DFT results

At the r2SCAN-D4/SMD//B3LYP-D4 with no outer waters level, the reaction [SiO(OH)3]⁻ + C3H6O3 ⇌ [Si(C3H4O3)(OH)3]⁻ + H2O in aqueous solution (ligand, in any protonation state: L-lactate) (remark: not checked against measurements, and ωB97M-V/SMD's mean absolute error on binding constants is 8.1 log units) shows a log Keq at 25 °C of 9.9.

According to PBE0-D3(BJ)/SMD//B3LYP-D4 with 12 explicit outer waters, the aqueous equilibrium [WO3(OH)]⁻ + HF + H2O ⇌ [WO2F(OH)2(H2O)]⁻ (remark: not checked against measurements, and ωB97M-V/SMD's mean absolute error on binding constants is 1.8 log units) has a log Keq at 25 °C of 2.2.

According to ωB97M-V/C-PCM//B3LYP-D4 with no outer waters, the aqueous equilibrium [MoO(OH)3(H2O)] + HF ⇌ [MoOF(OH)2(H2O)2] (remark: not checked against measurements, and ωB97M-V/SMD's mean absolute error on binding constants is 8.1 log units) has a log Keq at 25 °C of 6.6.

At the ωB97M-V/C-PCM//B3LYP-D4 with no outer waters level, the complexation of aqueous Hf(OH)4(H2O)2 by C5H8O2 to form Hf(C5H7O2)(OH)3(H2O) plus 2 H2O (ligand, in any protonation state: acetylacetonate) (remark: not checked against measurements, and ωB97M-V/SMD's mean absolute error on binding constants is 8.1 log units) shows a log Keq at 25 °C of 8.6.

According to ωB97M-V/C-PCM//B3LYP-D4 with no outer waters and a literature proton hydration energy, the aqueous equilibrium [TeCl3(OH)(H2O)] + Cl⁻ + H⁺ ⇌ [TeCl4(H2O)2] (remark: not checked against measurements, and ωB97M-V/SMD's mean absolute error on binding constants is 8.1 log units) has a log Keq at 25 °C of -6.4.

According to ωB97M-V/SMD//B3LYP-D4 with 12 explicit outer waters plus a DLPNO-CCSD(T) correction found without them, the aqueous equilibrium [WO2(OH)2(H2O)2] + C6H6O2 ⇌ [WO(C6H4O2)(OH)2(H2O)] + 2 H2O (ligand, in any protonation state: catecholate) (remark: not checked against measurements, and ωB97M-V/SMD's mean absolute error on binding constants is 1.8 log units) has a log Keq at 25 °C of 2.2.

At the ωB97M-V/SMD//B3LYP-D4 with 12 explicit outer waters plus a DLPNO-CCSD(T) correction found without them level, the aqueous complexation of [Hf(OH)2(H2O)6]²⁺ by H3PO4 yielding [Hf(HPO4)(H2O)6]²⁺ + 2 H2O (ligand, in any protonation state: phosphate) (remark: not checked against measurements, and ωB97M-V/SMD's mean absolute error on binding constants is 1.8 log units) shows a log Keq at 25 °C of 8.6.

According to LC-ωPBE-D3(BJ)/SMD//B3LYP-D4 with no outer waters, the aqueous equilibrium [Ta(C2O4)(OH)3(H2O)] + C2H2O4 ⇌ [TaO(C2HO4)(C2O4)(H2O)2] + H2O (ligand, in any protonation state: oxalate) (remark: not checked against measurements, and ωB97M-V/SMD's mean absolute error on binding constants is 8.1 log units) has a log Keq at 25 °C of -3.6.

At the r2SCAN-D4/SMD//B3LYP-D4 with 12 explicit outer waters level, the aqueous equilibrium [NbO(OH)3(H2O)2] + Cl⁻ + H⁺ ⇌ [NbOCl(OH)2(H2O)2] + H2O (remark: not checked against measurements, and ωB97M-V/SMD's mean absolute error on binding constants is 1.8 log units) shows a log Keq at 25 °C of -2.8.

At the ωB97M-V/SMD//B3LYP-D4 with 12 explicit outer waters plus a DLPNO-CCSD(T) correction found without them level, the reaction [Ge(OH)5]⁻ + C4H6O6 ⇌ [Ge(C4H4O6)(OH)3(H2O)]⁻ + H2O in aqueous solution (ligand, in any protonation state: L-tartrate) (remark: not checked against measurements, and ωB97M-V/SMD's mean absolute error on binding constants is 1.8 log units) shows a log Keq at 25 °C of 10.7.

At the PBE0-D3(BJ)/SMD//B3LYP-D4 with 12 explicit outer waters level, the aqueous equilibrium [Hf(OH)2(H2O)6]²⁺ + H4SiO4 ⇌ [Hf(H3SiO4)(OH)(H2O)5]²⁺ + 2 H2O (ligand, in any protonation state: silicate) (remark: not checked against measurements, and ωB97M-V/SMD's mean absolute error on binding constants is 1.8 log units) shows a log Keq at 25 °C of 4.4.

According to PBE0-D3(BJ)/SMD//B3LYP-D4 with no outer waters, the aqueous equilibrium [Ge(OH)4] + C2H2O4 ⇌ [Ge(C2O4)(OH)2(H2O)2] (ligand, in any protonation state: oxalate) (remark: not checked against measurements, and ωB97M-V/SMD's mean absolute error on binding constants is 8.1 log units) has a log Keq at 25 °C of -3.5.

At the r2SCAN-D4/SMD//B3LYP-D4 with no outer waters level, the complexation of aqueous [Ge(OH)4] by C6H8O7 to form [Ge(C6H6O7)(OH)2(H2O)] with loss of H2O (ligand, in any protonation state: citrate) (remark: not checked against measurements, and ωB97M-V/SMD's mean absolute error on binding constants is 8.1 log units) shows a log Keq at 25 °C of -0.9.

According to ωB97M-V/SMD//B3LYP-D4 with no outer waters, the reaction [AsO2(OH)2]⁻ + C4H6O6 ⇌ [As(C4H3O6)(OH)3]⁻ + H2O in aqueous solution (ligand, in any protonation state: L-tartrate) (remark: not checked against measurements, and ωB97M-V/SMD's mean absolute error on binding constants is 8.1 log units) has a log Keq at 25 °C of 4.6 and a standard-state reaction Gibbs free energy (25 °C) of -26.0 kJ/mol.

According to PBE0-D3(BJ)/SMD//B3LYP-D4 with 12 explicit outer waters, the complexation of aqueous [Sn(OH)4(H2O)2] by HF to form [SnF(OH)3(H2O)2] with loss of H2O (remark: not checked against measurements, and ωB97M-V/SMD's mean absolute error on binding constants is 1.8 log units) has a log Keq at 25 °C of 3.4.

According to r2SCAN-D4/SMD//B3LYP-D4 with 12 explicit outer waters, the solution-phase reaction C6H6O + [SiO2(OH)2]²⁻ → H2O + [SiO2(C6H5O)(OH)]²⁻ (solvent: water) (ligand, in any protonation state: phenolate) (remark: not checked against measurements, and ωB97M-V/SMD's mean absolute error on binding constants is 1.8 log units) has a log Keq at 25 °C of -3.1.